DFT results

Within r2SCAN, MgCd2Zn2O5 [F222] is found to have a median photon energy of the optical transitions of 6.292 eV.

Within HSE06, the Ta-Ni compound TaNi [Pm-3m] (in the TaCu lattice) is found to have a calculated energy gap of 0.00 eV.